Calculated properties

compound & space group & case & method & remark & formation energy E$_{f}$ [eV] \\
\hline
HfNb$_{3}$N$_{4}$ & P$\bar{6}$m2 & neutral N vacancy (next to 6 Nb), 32-atom supercell, elemental reference states & DFT-PBEsol & - & 3.32 \\
ordered Sc$_{0.75}$In$_{0.25}$N & P4/mmm & neutral Sc vacancy (site 2 of 2), 32-atom supercell, elemental reference states & DFT-PBE & doubtful: it includes the strain energy of another functional's geometry & 9.05 \\